Simulation summary

According to r2SCAN+D3(BJ), Be13AsTe12 [P1] (far pair) has a d_min(As–As) of 6.763 Å.